Calculated properties

We ran HSEsol on Br4FeNa2 (Cmmm) (↑↑↓) and found that its net magnetic moment is 0.19 μB/atom.
When Hf2SSe5V (Cm) is calculated with DFT (r2SCAN), the net magnetic moment is 0.13 μB/atom.
When Mn3Si (Pm-3n) (at the lattice parameters of Mo3Si) is calculated with WC, the net magnetic moment is 1.95 μB/atom.
We ran hybrid DFT (HSE06) on Cr2CuSe4 (Fd-3m) and found that its net magnetic moment is 0.81 μB/atom. In the lab, it shows a saturation moment per atom of 0.706 μB (spinel, 4 K).
We ran hybrid DFT (HSE06) on CrNiSb2 (P63/mmc) (at the lattice parameters of NiWSb2) and found that its net magnetic moment is 0.89 μB/atom.
We ran DFT (PBEsol) on Fe2LaPb (P63/mmc) and found that its net magnetic moment is 0.85 μB/atom.
We ran rev-vdW-DF2 on B2 AlFe (+0.8% (111) biaxial strain) and found that its net magnetic moment is 0.32 μB/atom.
We ran hybrid DFT (HSE06) on Fe3HfNiPt (Pmm2) (under 2.5 GPa) and found that its net magnetic moment is 1.57 μB/atom.
We ran DFT (r2SCAN) on W3FeCo4 (I4/mmm) (on the lattice of Cr3FeCo4) (remark: doubtful: this method may have relaxed the cell to another structure than the given one) and found that its net magnetic moment is 0.00 μB/atom.
When Co4Fe3Mn3 (P3m1) is calculated with hybrid DFT (HSE06), the net magnetic moment is 2.82 μB/atom.
When FeGeSm (P4/nmm) is calculated with PBEsol+U+SOC, the net magnetic moment is 1.85 μB/atom.
We ran r2SCAN+SOC on Al2Fe3Si (P-3m1) (+2% (0001) biaxial strain) (remark: doubtful) and found that its net magnetic moment is 0.18 μB/atom.
We ran vdW-DF2 on Co8Ru (I4/mmm) and found that its net magnetic moment is 1.42 μB/atom.
We ran optB86b-vdW on Fe6GaTl (P4/mmm) and found that its net magnetic moment is 1.75 μB/atom.
When TaIrCo6 (P4/mmm) is calculated with DFT (r2SCAN), the net magnetic moment is 1.13 μB/atom.
When Co2FeIn2Ir2Mn (I222) is calculated with vdW-DF2, the net magnetic moment is 1.13 μB/atom.
When CuDy2Ga (P4/mmm) is calculated with hybrid DFT (HSE06) (remark: not the ground state), the net magnetic moment is 2.64 μB/atom.
We ran DFT (PBEsol) on Co2NiSi2 (P3m1) (at the lattice parameters of Pd2NiSi2) and found that its net magnetic moment is 0.26 μB/atom.
When Nb3Mn (P4/nmm) is calculated with DFT (r2SCAN) (remark: not the ground state), the net magnetic moment is 0.73 μB/atom.
When In3U (Pm-3m) is calculated with AM05+SOC (remark: not the ground state), the net magnetic moment is 0.58 μB/atom.
When CoCuRhW (F-43m) (at the lattice parameters of NbRhCoCu) is calculated with SCAN, the net magnetic moment is 0.28 μB/atom.
We ran hybrid DFT (HSE06) on Mn6Ga2Al (C2/m) and found that its net magnetic moment is 2.52 μB/atom.
When Ba3FeO9Ta2 (P-3m1) (+1.5% (0001) biaxial strain) is calculated with r2SCAN+rVV10, the net magnetic moment is 0.27 μB/atom.
We ran DFT (r2SCAN) on AgCl6Mo (R-3) (+1% strain applied along the [1-100] axis) and found that its net magnetic moment is 0.12 μB/atom.
We ran hybrid DFT (HSE06) on MgMn3Se2Te2 (P3m1) (at the lattice parameters of MgZn3Se2Te2) and found that its net magnetic moment is 1.87 μB/atom.
When FeH6LiNa2 (P-3m1) (magnetic ordering: 120° spiral) is calculated with DFT (LDA), the net magnetic moment is 0.00 μB/atom.
When NiF3 (R-3) is calculated with DFT (LDA), the net magnetic moment is 0.25 μB/atom.
When mawsonite Cu6Fe2S8Sn (+3% biaxial (001) strain at constant perpendicular cell length) is calculated with DFT (PBEsol) (remark: not the ground state), the net magnetic moment is 0.32 μB/atom.
When Fe4Pt4Ni (I4/mmm) is calculated with HSE12s, the net magnetic moment is 1.83 μB/atom.
We ran optB86b-vdW on CrNi3 (Pmmm) (+1.5% (001) biaxial strain) and found that its net magnetic moment is 0.00 μB/atom.
When Pd3FePt4 (P4/mmm) is calculated with hybrid DFT (HSE06), the net magnetic moment is 0.38 μB/atom.
When Al3MnNi2Y3 (P-62m) (-1.5% (0001) biaxial strain) is calculated with DFT (r2SCAN), the net magnetic moment is 0.38 μB/atom.